Simulation summary

| formula | system | functional | remark | log10(k_des/s⁻¹) at 200 °C | log10(k_des/s⁻¹) at 300 °C | log10(k_des/s⁻¹) at 400 °C |
|---|---|---|---|---|---|---|
| HF adsorbed on Ni-terminated δ-Ni2Si(100) (axes b < a < c) | - | detailed balance with unit sticking on RPBE//rev-vdW-DF2 | the same calculation in rev-vdW-DF2 missed its lab check on binding energies | 14.0 | 14.0 | 13.9 |
| cyclo[CH(SiI3)CHCHCHCH] adsorbed on Si-terminated C49-TiSi2(021) (axes a < c < b) | - | detailed balance with unit sticking on rev-vdW-DF2 | this method missed its lab check on binding energies | 5.9 | 8.3 | 10.0 |
| NO/Co(0001) adsorption system | - | detailed balance with unit sticking on rev-vdW-DF2 | this method missed its lab check on binding energies | -11.2 | -6.4 | -3.0 |
| CH3C(O)CHCCH2 adsorbate on IrSi(011) with Si termination, indexed with axes b < a < c | - | detailed balance with unit sticking on rev-vdW-DF2 | this method missed its lab check on binding energies | -10.4 | -5.1 | -1.4 |
| CH3CHCHC(CH3)O adsorbed on Al/Ir-terminated IrAl(110) | - | detailed balance with unit sticking on r2SCAN+rVV10//rev-vdW-DF2 | the same calculation in rev-vdW-DF2 missed its lab check on binding energies | -2.9 | 1.0 | 3.7 |
| AlH2Cl surface species on an Al3Ti(110) slab with aluminum termination | - | detailed balance with unit sticking on r2SCAN+rVV10//rev-vdW-DF2 | the same calculation in rev-vdW-DF2 missed its lab check on binding energies | -5.1 | -1.3 | 1.4 |
| CH2CHCCH/Ru(10-11) adsorption system | - | detailed balance with unit sticking on RPBE//rev-vdW-DF2 | the same calculation in rev-vdW-DF2 missed its lab check on binding energies | -10.8 | -5.6 | -2.0 |
| MoF5 surface species on tetragonal MoSi2(110) with Mo and Si in the outermost layer | - | detailed balance with unit sticking on rev-vdW-DF2 | this method missed its lab check on binding energies | -17.8 | -11.4 | -7.0 |
| BHCl2 adsorbed on Ir(111) | - | detailed balance with unit sticking on r2SCAN+rVV10//rev-vdW-DF2 | the same calculation in rev-vdW-DF2 missed its lab check on binding energies; some starts fell apart, so it may be short-lived | 0.7 | 3.5 | 5.5 |
| CH3CN/Mo(110) adsorption system | - | detailed balance with unit sticking on r2SCAN+rVV10//rev-vdW-DF2 | the same calculation in rev-vdW-DF2 missed its lab check on binding energies | -19.5 | -13.1 | -8.6 |
| Co(CH2CHCH2)(CO)3 on the Co/Si-terminated (100) surface of CoSi | - | detailed balance with unit sticking on r2SCAN+rVV10//rev-vdW-DF2 | the same calculation in rev-vdW-DF2 missed its lab check on binding energies; the energy of spin polarization is rev-vdW-DF2's; some starts fell apart, so it may be short-lived; the slab's lower magnetic state isn't used | -4.9 | -0.6 | 2.3 |
| SiCl3N(CH3)2 adsorbed on the (010) surface of ScSi with mixed Sc/Si termination (lattice parameters c < a < b) | - | detailed balance with unit sticking on optB88-vdW//rev-vdW-DF2 | the same calculation in rev-vdW-DF2 missed its lab check on binding energies; some starts fell apart, so it may be short-lived | 5.5 | 7.5 | 8.8 |
| HCN adsorbate on the silicon-terminated (112) face of tetragonal-phase WSi2 | - | detailed balance with unit sticking on r2SCAN+rVV10//rev-vdW-DF2 | the same calculation in rev-vdW-DF2 missed its lab check on binding energies; the surface itself rearranges | -0.8 | 2.4 | 4.6 |
| CO2–NiSi(010) adsorption system (nickel/silicon surface termination, Miller indices in the b < a < c setting) | - | detailed balance with unit sticking on optB88-vdW//rev-vdW-DF2 | the same calculation in rev-vdW-DF2 missed its lab check on binding energies | 5.0 | 6.9 | 8.2 |
| Ni(acac)2 adsorbed on Al/Ni-terminated NiAl(110) | acac: acetylacetonate | detailed balance with unit sticking on r2SCAN+rVV10//rev-vdW-DF2 | the same calculation in rev-vdW-DF2 missed its lab check on binding energies | -6.9 | -2.7 | 0.3 |
| atomic Cl adsorbed on Ru/Si-terminated CsCl-type RuSi(110) | - | detailed balance with unit sticking on r2SCAN+rVV10//rev-vdW-DF2 | the same calculation in rev-vdW-DF2 missed its lab check on binding energies | -18.4 | -12.8 | -8.8 |